Calculated properties

Crystal  Space group  Method  Density of states at the Fermi energy [per eV per atom]
ScCu8  I4/mmm  r²SCAN  0.36
La2Ir3Si  R-3m  r²SCAN  0.54
Ba4LaTa3O12  Im-3m  r²SCAN  0.28
Ti4ZnSnC2  P-6m2  r²SCAN  0.32